Simulation summary

r2SCAN ΔSCF on r2SCAN+rVV10 geometries run on bare a-Al₂O₃, surface Al atom (bonded to H and 3 O; level with the adsorbate-free surface's top heavy atom) beside reacted SiH4 (split into SiH3 (on O) and H (on Al)), adsorbate coverage of 0.90 per nm² (remark: its lab check passed, but had no case like this; one small patch, and a learned potential made the glass; other products may be lower) finished: Al 2p3/2 core-level shift with respect to the substrate line = -0.72 eV, ΔBE_initial(Al 2p3/2) vs. substrate peak = -0.98 eV, final-state component of the Al 2p3/2 CLS (referenced to the substrate line) = 0.26 eV
B2GP-PLYP-D3(BJ)//ωB97X-D3(BJ) run on the gas-phase dissociative electron attachment e⁻ + C2H3Cl → CHCl⁻ + CH2, parent molecule: chloroethylene (remark: not checked against measurements) finished: E_th (thermochemical, 0 K) = 5.81 eV
harmonic transition-state theory on optB88-vdW//rev-vdW-DF2 run on reaction Nb(N(CH3)2)* + H* → Nb* + HN(CH3)2* on Si-terminated NbSi2(10-12) (remark: the same calculation in rev-vdW-DF2 missed its lab check on barriers; the surface itself rearranges) finished: log10 of the backward rate constant in site⁻¹ s⁻¹ at 300 °C and unit coverages = 6.2
rev-vdW-DF2 run on CH2OH adsorbed on Cu(111) finished: shortest interfacial C–Cu bond, adsorbate C to surface Cu = 2.11 angstrom, shortest interfacial O–Cu bond, adsorbate O to surface Cu = 2.23 angstrom, longest C-H bond length in the adsorbate = 1.11 angstrom, C–O bond length in the adsorbate = 1.46 angstrom, O–H bond length in the adsorbate = 0.98 angstrom
PBEsol ΔSCF on r2SCAN+rVV10 geometries run on bare RuAl(110), surface Ru atom (bonded to 6 Al and 4 Ru, and to C and O of the adsorbate; 0.1 Å above the adsorbate-free surface's top heavy atom) beside intact adsorbed HCOOH, coverage 1.00 per nm² (remark: its lab check passed, but had no case like this; at best metastable, as a reacted form is lower) finished: Ru 3d5/2 core-level shift with respect to the substrate line = 0.47 eV
r2SCAN+rVV10 run on Co adatom on a free-standing 1T-HfS₂ monolayer containing a single top-layer S vacancy, adatom site after deposition from below (remark: this method missed its lab check) finished: height relative to the layer mid-plane (negative below) = -1.29 angstrom
HSE06 run on monoclinic HfO₂ (P21/c) alloyed with Ca and Nb at 3.12% and 6.25% of the metal sites, respectively, 0 GPa, Hf₂₉Nb₂CaO₆₄ quasirandom supercell, single configuration (remark: not checked against measurements) finished: average high-frequency dielectric constant ε_∞ = 4.33
r2SCAN run on interstitial H near the interface of amorphous HfO2 on amorphous InGaZn4O7, 2.7 Å into the amorphous HfO2 from interface 1, bonded to 1 O at charge +1, bonded to 1 Ga + 1 Zn at charge -1 (remark: one site in one model; one charge is only metastable; the same calculation in HSE06 missed its lab check) finished: ε(+1/0) − E_VBM, a-InGaZn₄O₇ = 4.64 eV
scalar-relativistic Hartree-Fock run on chlorine–xenon neutral-atom pair in isolation, lowest-energy state found, with respect to the isolated atoms (remark: not checked against measurements) finished: interatomic potential energy U(r) at r = 0.25 Å = 9524.2 eV, interatomic potential energy U(r) at r = 0.3 Å = 6324.4 eV, interatomic potential energy U(r) at r = 0.35 Å = 4270.0 eV, interatomic potential energy U(r) at r = 0.4 Å = 3003.8 eV, interatomic potential energy U(r) at r = 0.45 Å = 2192.2 eV, interatomic potential energy U(r) at r = 0.5 Å = 1651.4 eV
HISS run on near-interface Si dangling bond with three O neighbours in SiO₂/Si(001) (model 2), 2.6 Å into the amorphous SiO2 from interface 1, total charge 0, reaction: Si• + H2 → Si-H + H (remark: one path at one site in one model; the products have a lower arrangement; the same calculation in HSE06 missed its lab check) finished: final-state energy on the reaction path, measured from the unreacted neutral dangling bond and isolated H₂ = 0.35 eV
rev-vdW-DF2 run on Si-terminated C54-TiSi₂(111) with an adlayer of Ti atoms, slab cell with a surface area of 1.36 nm² (remark: not checked against measurements; lies above a mixture of thinner and denser layers in rev-vdW-DF2; the program warned about an electronic state) finished: mean formation energy per adsorbate at 4.4 per nm², against Ti(s) = -0.13 eV
ωB97M-V//ωB97X-D3(BJ) run on gaseous B(OMe)2, name: dimethoxoboron finished: ΔE for cation relaxation from the neutral equilibrium structure = -1.89 eV, anion energy change on optimisation from the neutral molecule's geometry = -0.28 eV
harmonic transition-state theory on optB88-vdW//rev-vdW-DF2 run on elementary step MoO₂I* → MoOI* + O* on O-covered Mo(110) with 6.2 preadsorbed O atoms per nm², slab cell with a surface area of 1.12 nm² (remark: the same calculation in rev-vdW-DF2 missed its lab check on clean surfaces' barriers; the layer rearranges into a higher form than its reference, and a lower one may exist) finished: decadic logarithm of the forward rate coefficient in s⁻¹ at 200 °C = 9.1, decadic logarithm of the forward rate coefficient in s⁻¹ at 300 °C = 9.7, decadic logarithm of the forward rate coefficient in s⁻¹ at 400 °C = 10.1, log10 of the backward rate constant in site⁻¹ s⁻¹ at 300 °C and unit coverages = 4.4
LAK on r2SCAN geometries run on amorphous In-Ga-Zn oxide (In:Ga:Zn = 4:2:3), Ga atom (bonded to 4 O; 2.87 Å from the defect) at an O vacancy (charge 0; the missing O was bonded to 1 In and 2 Ga; nearest metals Ga at 1.5 Å, In at 1.7 Å, Ga at 2.9 Å, In at 3.0 Å and Zn at 3.2 Å) (remark: such values missed their lab check; a learned potential made the glass) finished: C_Q (e²qQ/h) of ⁷¹Ga = 35.2 MHz
PBEsol on r2SCAN+rVV10 geometries run on freestanding Hf₀.₅Zr₀.₅O₂ membrane with (011) faces and 8 cation layers, derived from the polar oIII polymorph (Pca2_1), polar c axis, alternating Hf and Zr planes, 1×2 supercell, 3 F⁻ adsorbed on the positive surface and 3 O replaced by F on the negative surface per 75 Å² cell (remark: not checked against measurements; includes the effect of the field from its faces' net charge; rough, as the bare film leaves this phase) finished: energy change relative to the clean slab per surface charge pair added, with HF uptake and H₂O release (negative if favourable) = -1.860 eV
r2SCAN-D4//ωB97X-D3(BJ) run on Br⁺ fragment ion production via e⁻ + SiHClBrI → SiHClI + Br⁺ + 2e⁻ in the gas phase (remark: not checked against measurements) finished: E_th (thermochemical, 0 K) = 15.58 eV
PBE0-D3(BJ)/SMD//B3LYP-D4 run on Si–N bond cleavage in the silicon oxynitride cluster model Si(NHSiH₃)(OSiH₃)(OH)-NHSiH₃ by HF in aqueous solution, 3 additional explicit waters, etchant concentration 1 mol/L, associative mechanism, alternative to the lowest-energy path located (remark: this method missed its lab check; ωB97M-V's Si-N barriers are far below those from measured etch rates) finished: overall free-energy barrier ΔG‡ (25 °C, largest climb from the reactants or any earlier minimum) = 55.6 kJ mol⁻¹
r2SCAN run on cubic carbon (C) (space group No. 227), germanium–vacancy pair, most stable geometry for each charge state finished: transition level ε(−1/−2) measured from the VBM = 2.38 eV, pressure coefficient of the (-1/-2) transition level relative to the valence band maximum = 2 meV/GPa, rate of change with pressure of E_C − E_T for the (-1/-2) level = 3 meV/GPa
DD-PBE0 on r2SCAN geometries run on interstitially incorporated Cu in amorphous Y₂O₃, charge state +2, E_F at midgap, averaged over the lowest-energy site of each cell (remark: not checked against measurements; a learned potential made the glass; the glass settled further in some cells) finished: insertion energy relative to an isolated Cu atom = -2.78 eV
PBEsol on HSE06 geometries run on Si2N2O (space group Cmc21), B on Si's site, charge +1, spin 1, about C1 symmetry, nucleus: Si with 1 O at 1.61 Å and 3 N at 1.70 to 1.82 Å, 3.4 Å from the atom with the most spin, mean of 2 alike (remark: the isotropic part lacks core polarization) finished: isotropic HFCC of ²⁹Si = 9.25 MHz, ²⁹Si dipolar hyperfine coupling T (A∥ = a_iso + 2T) = -0.15 MHz
optB88-vdW//rev-vdW-DF2 run on reaction H₂O* + I* → HI* + OH* on the Ni(111) surface (remark: the same calculation in rev-vdW-DF2 missed its lab check) finished: activation barrier with respect to the separately adsorbed reactants = 1.81 eV
RPBE//r2SCAN+rVV10 run on α-cristobalite SiO₂(101) terminated by 4.9 non-geminal single silanol groups per nm², reaction O-MoCl4* + H2O → O-MoCl3(OH)* + HCl (co-reactant's ligand exchange; following O-H* + MoCl5 → O-MoCl4* + HCl; the grafted Mo is bonded to one O of the surface), in-plane supercell area 1.63 nm² (remark: not checked against measurements) finished: reactant adsorption energy (negative if bound) = -0.38 eV, E(separated products) − E(separated reactants) = 0.19 eV, ΔE_rxn from the separated reactants to the separated products, at the most favourable site found = 0.14 eV, reaction energy excluding product desorption (separated reactants to adsorbed products) = 0.10 eV, desorption energy of the gaseous product = 0.09 eV
HSE06 run on amorphous Y2O3 on amorphous SiO2, Si atom (bonded to 4 O at 1.59 to 1.62 Å; 6.0 Å into the amorphous SiO2 from the interface) in a stack (remark: one small model of the interface) finished: IAO-derived net atomic charge q(Si) in the ground state = 1.85 e
ωB97M-V/C-PCM//B3LYP-D4 with no outer waters and a literature proton hydration energy run on C₆H₁₉N₄⁺ = C₆H₁₈N₄ + H⁺ in aqueous solution, ligand, in any protonation state: triethylenetetramine (remark: the same calculation in ωB97M-V/SMD missed its lab check) finished: acid dissociation constant (pKa) at 25 °C = 9.8
PBEsol ΔSCF on r2SCAN geometries run on MgO (space group Fm-3m), N on O's site next to a vacancy of O, charge -1, atom: O with 6 Mg at 2.06 to 2.15 Å, 3.0 Å from the defect (remark: such values missed their lab check) finished: O 1s XPS chemical shift relative to the defect-free host = -0.61 eV
r2SCAN+rVV10 run on hydroxylated (1̄11) surface of monoclinic HfO₂ with 2.3 terminal OH/nm² and 2.3 bridging OH/nm², band of the skeletal bend at Hf bonded to seven O (mixed with the skeletal bend at Mo bonded to Cl and four O; 3 modes per cell) at the reacting site after the step O-H* + MoO2Cl2 → O-MoO2Cl* + HCl, 1.3 nm² per periodic cell (remark: such values missed their lab check in r2SCAN+rVV10; the product may have lower forms; less sure, as it couples to atoms that were held) finished: minimum harmonic wavenumber among the band's modes = 503 cm-1, harmonic frequency ω of the band's highest-frequency mode = 541 cm-1, harmonic IR band position for out-of-plane polarization = 506 cm-1
r2SCAN+rVV10 run on clean hexagonal La₂O₃(0001), surface O atom (bonded to 2 La, and to Hf of the adsorbate; 1.1 Å above the adsorbate-free surface's top heavy atom) beside the adsorbed product of the step Hf(NMe2)4 → Hf(NMe2)3* + NMe2*, adsorbate coverage of 0.83 per nm² (remark: the product may have lower forms) finished: distance from O to its nearest bonded La neighbour = 2.42 angstrom, longest O–La bond = 2.43 angstrom, O–Hf bond length to the adsorbate = 1.97 angstrom
LAK on r2SCAN geometries run on amorphous InGaZnO₄, Zn atom (bonded to 4 O; 3.63 Å from the defect) at interstitial H (charge +1; as a hydroxyl; nearest metals Ga at 2.5 Å, Zn at 2.5 Å, Zn at 2.7 Å, Ga at 2.8 Å and Ga at 3.0 Å) (remark: such values missed their lab check; a learned potential made the glass; includes a lasting rearrangement of the glass; the sign means little, as η is near 1) finished: ⁶⁷Zn C_Q = -19.9 MHz
r2SCAN run on wz-ZnO with a cation-site Mg concentration of 58.3%, 0 GPa, Mg₂₈Zn₂₀O₄₈ quasirandom supercell, single configuration (remark: not checked against measurements) finished: lattice parameter a = 3.258 angstrom, lattice constant c = 5.137 angstrom
optB88-vdW//rev-vdW-DF2 run on Ni(CO)₂(ads) → Ni(CO)(ads) + CO(ads) on mixed-terminated (Ni/Si) NiSi(111) (remark: the same calculation in rev-vdW-DF2 missed its lab check; no saddle was found on the path) finished: top of the proposed energy profile, referenced to the adsorbed reactant = 0.18 eV
scalar-relativistic r2SCAN run on aluminum–ruthenium neutral-atom pair in isolation, lowest state found, E_int/V_nn, with V_nn the nuclear repulsion energy (remark: not checked against measurements) finished: Coulomb screening function at an internuclear distance of 0.5 Å = 0.0663, Coulomb screening function at an internuclear distance of 0.6 Å = 0.0450, Coulomb screening function at an internuclear distance of 0.7 Å = 0.0320, Coulomb screening function at an internuclear distance of 0.8 Å = 0.0230, Coulomb screening function at an internuclear distance of 0.9 Å = 0.0165, Coulomb screening function at an internuclear distance of 1 Å = 0.0115
HSE06 ΔSCF run on a-Al₂O₃-coated a-InGaZnO₄, O atom (bonded to 1 Ga at 1.88 Å, 1 Zn at 1.91 Å, 1 Cu at 2.09 Å and 1 In at 2.27 Å; bonded to the added Cu; 3.4 Å into the amorphous InGaZnO4 from the interface) at Cu on Ga's site with added H (charge 0; spin moment 1 μB; 1.6 Å into the amorphous InGaZnO4 from the interface) in a stack (remark: atoms' shifts narrowly missed their lab check; one small model of the interface; the mean of any spin-split line) finished: O 1s CLS vs. mean BE inside defect-free a-InGaZnO₄ = -0.33 eV